First-principles data

Task: estimate the r²SCAN+rVV10 result for monolayer AlInS3 in the α-In2Se3 structure with atomic sequence S–Al–S–In–S from bottom to top (fixed-cell uniform reversal beginning at 4-fold metal down, 6-fold up, s measured as path length over all atoms, polar form with bottom 4-fold metal) (remark: not checked against measurements).
Answer: height of the middle anion above the metals' mean at s = 4.45 Å -0.46 Å